First-principles data

Compound  Symmetry  System  Theory  Remark  Nearest-neighbour Re–As distance, charge state -1 [Å]  Re off-site displacement, q = -1 [Å]  Nearest-neighbour Re–As distance, charge state -2 [Å]  Re off-site displacement, q = -2 [Å]
monoclinic arsenic triselenide (As2Se3)  C2/m  rhenium replacing arsenic (ReAs), 4i Wyckoff site, 6 Se neighbours, mean distance 2.68 Å  DFT-HSE06  this charge state isn't settled  2.46  0.53  2.38  0.58